Computed values

HfTa2WC4 (P2/m) | DFT-HSE06 (remark: doubtful: the cell and its end members may not have kept one structure) | formation energy referenced to the R-3m phases of Ta3WC4 and Hf3WC4: -21.75 meV/atom